We ran LDA on a neutral vacant tellurium site (Va_Te) (5-fold site) in ScTaGe2Te2 (P4mm, No. 99) (24 atoms/cell) and found that its density of states within about 0.4 eV of the Fermi level is 0.363 states/eV per atom. We ran LDA on a neutral sulfur-on-molybdenum antisite (S_Mo) in NbMoS4 (P-3m1, No. 164) (36 atoms/cell) (remark: doubtful) and found that its density of states within about 0.4 eV of the Fermi level is 0.460 states/eV per atom. We ran PBEsol on a neutral molybdenum-on-titanium antisite (Mo_Ti) in TiMoN2 (P-3m1, No. 164) (36 atoms/cell) and found that its density of states within about 0.4 eV of the Fermi level is 0.311 states/eV per atom. When a neutral arsenic self-interstitial (As_i) in Nb2CAs MAX phase (32 atoms/cell) is calculated with LAK, the density of states within about 0.4 eV of the Fermi level is 0.371 states/eV per atom. When ZrC (P63/mmc) is calculated with LDA (remark: doubtful), the density of states within about 0.4 eV of the Fermi level is 0.178 states/eV per atom. When BePbAsP (R3m, No. 160) is calculated with PBEsol, the density of states within about 0.4 eV of the Fermi level is 0.143 states/eV per atom. We ran PBEsol on Zr2Ti3N5 (I4/mmm) and found that its density of states within about 0.4 eV of the Fermi level is 0.388 states/eV per atom. When NbW2MoSe8 (Pmm2) is calculated with rSCAN (remark: doubtful), the density of states within about 0.4 eV of the Fermi level is 0.268 states/eV per atom. When a neutral vacant molybdenum site (Va_Mo) in Mo6PtAl (Pm-3, No. 200) (32 atoms/cell) is calculated with PBEsol, the density of states within about 0.4 eV of the Fermi level is 0.752 states/eV per atom. When aluminum incorporated on the arsenic sublattice (Al_As) (next to 3 Nb and 2 Ta) in TaNb2MoAs8 (Cm, No. 8) (doped with 4.17% aluminum) is calculated with SCAN, the density of states within about 0.4 eV of the Fermi level is 0.257 states/eV per atom. We ran rSCAN on AuAg9InBi (Amm2, No. 38) and found that its density of states within about 0.4 eV of the Fermi level is 0.270 states/eV per atom. When TiVSi4 (P2/c, No. 13) is calculated with MS2, the density of states within about 0.4 eV of the Fermi level is 0.350 states/eV per atom. When yttrium tetraboride (P4/mbm, No. 127) is calculated with LDA, the density of states within about 0.4 eV of the Fermi level is 0.113 states/eV per atom. We ran rVV10 on MoNbTe4 (P-6m2, No. 187) and found that its density of states within about 0.4 eV of the Fermi level is 0.474 states/eV per atom. We ran PBEsol on a neutral titanium-on-zirconium antisite (Ti_Zr) in ZrTiSi4 (Amm2, No. 38) (30 atoms/cell) and found that its density of states within about 0.4 eV of the Fermi level is 0.296 states/eV per atom. We ran PBE on tin incorporated on the vanadium sublattice (Sn_V) in Hf2TiVN4 (P2/m, No. 10) (1/4 substitution) and found that its density of states within about 0.4 eV of the Fermi level is 0.387 states/eV per atom, its spin polarisation near the Fermi level is -1.15 %, its net spin moment of the cell is 1.647 μB and its largest spin moment on one atom is 1.366 μB. We ran GFN1-xTB (tight binding) on 3R-NbS2 (R3m) (remark: doubtful: it relaxed to a cell whose proportions differ from the given one's by over 8%) and found that its density of states within about 0.4 eV of the Fermi level is 0.993 states/eV per atom. When SrPt2 (Fd-3m) is calculated with PBEsol, the density of states within about 0.4 eV of the Fermi level is 0.561 states/eV per atom. We ran LDA on scandium incorporated on the hafnium sublattice (Sc_Hf) (8-fold site) in Hf5GaSn3 (P63/mcm, No. 193) (1/20 substitution) and found that its density of states within about 0.4 eV of the Fermi level is 0.581 states/eV per atom. We ran TPSS on TiTaAl4 (Amm2, No. 38) and found that its density of states within about 0.4 eV of the Fermi level is 0.426 states/eV per atom. When Sb substituting for Ta in TaMoS2Se2 (P3m1) (1 in 4) is calculated with PBE+D3(BJ), the density of states within about 0.4 eV of the Fermi level is 0.249 states/eV per atom. When bismuth incorporated on the lead sublattice (Bi_Pb) in PbGe (F-43m, No. 216) (doped with 25% bismuth) is calculated with r2SCAN, the density of states within about 0.4 eV of the Fermi level is 0.250 states/eV per atom. We ran r2SCAN+rVV10 on scandium incorporated on the tungsten sublattice (Sc_W) (site 1 of 3) in TaW3S4Se4 (P3m1, No. 156) (1/9 substitution) and found that its density of states within about 0.4 eV of the Fermi level is 0.306 states/eV per atom. When strontium incorporated on the barium sublattice (Sr_Ba) in BaAu5 (P6/mmm, No. 191) (1/6 substitution) is calculated with r2SCAN (remark: doubtful), the density of states within about 0.4 eV of the Fermi level is 0.340 states/eV per atom. When niobium(IV) oxide (Fddd, No. 70) is calculated with LDA, the density of states within about 0.4 eV of the Fermi level is 0.248 states/eV per atom. When Zn substituting for Al (3-fold site) in IrAl3 (P63/mmc) (16.7% Zn) is calculated with LDA, the density of states within about 0.4 eV of the Fermi level is 0.170 states/eV per atom. When a neutral palladium-on-mercury antisite (Pd_Hg) in potarite (PdHg) (32 atoms/cell) is calculated with r2SCAN, the density of states within about 0.4 eV of the Fermi level is 0.277 states/eV per atom. When TiMo3S4Se4 (Pmm2, No. 25) is calculated with rev-vdW-DF2, the density of states within about 0.4 eV of the Fermi level is 0.359 states/eV per atom. We ran r2SCAN on CsCl-type VMn and found that its density of states within about 0.4 eV of the Fermi level is 0.396 states/eV per atom. We ran PBEsol on VCr (Pm-3m, No. 221) and found that its density of states within about 0.4 eV of the Fermi level is 0.892 states/eV per atom, its Drude plasma energy (mean over directions) is 7.502 eV and its resistivity times mean free path, ρλ (mean over directions) is 5.617 10⁻¹⁶ Ω m². When platinum is calculated with PBE (remark: doubtful), the density of states within about 0.4 eV of the Fermi level is 1.477 states/eV per atom. We ran optB86b-vdW on a substitutional hafnium impurity (Hf_Ti) in face-centered cubic titanium (1/27 substitution) and found that its density of states within about 0.4 eV of the Fermi level is 1.634 states/eV per atom.